Calculated properties

Ba1 Ga1 Ge2 Mg1 (I-4m2) by r²SCAN -> bulk modulus 48 GPa